First-principles data

With HISS, we obtain for a Ga atom occupying a Si lattice site in orthorhombic Ag1 Ge1 Si2 Sr2 (#69) (1 in 8) a near-Fermi-level density of states (DOS, window half-width ≈ 0.4 eV) of 0.173 states/eV per atom.
Calculations on CoPt3Ni3 (Imm2) with DFT (r2SCAN) yield a near-Fermi-level density of states (DOS, window half-width ≈ 0.4 eV) of 0.979 states/eV per atom, a spin polarization near the Fermi level of -63.28 % and a maximum site-projected spin moment of 2.167 Bohr magnetons.
With rVV10+SOC, we obtain for orthorhombic B4 Re1 U1 (#65) a near-Fermi-level density of states (DOS, window half-width ≈ 0.4 eV) of 0.657 states/eV per atom.
Calculations on a Co atom occupying a Pt lattice site in trigonal In2 Mg6 Pt1 (#157) (1 in 6) with SG4 yield a near-Fermi-level density of states (DOS, window half-width ≈ 0.4 eV) of 0.389 states/eV per atom.
With hybrid DFT (HSE06), we obtain for Bi substituting for Sn in Nb4SnC2P (P-6m2) (1 in 4) a near-Fermi-level density of states (DOS, window half-width ≈ 0.4 eV) of 0.364 states/eV per atom.
Calculations on a Na atom occupying an Ir lattice site in A15 Nb$_3$Ir (1 in 8) with DFT (r2SCAN) yield a near-Fermi-level density of states (DOS, window half-width ≈ 0.4 eV) of 0.764 states/eV per atom.
Calculations on a neutral Ba-site vacancy in rhombohedral As1 Ba2 Pd6 Si1 (#166) (30-atom cell) with DFT (r2SCAN) (remark: doubtful) yield a near-Fermi-level density of states (DOS, window half-width ≈ 0.4 eV) of 0.302 states/eV per atom.
With DFT (r2SCAN), we obtain for rhombohedral Al3 Ca2 Rh1 (#166) a near-Fermi-level density of states (DOS, window half-width ≈ 0.4 eV) of 0.473 states/eV per atom.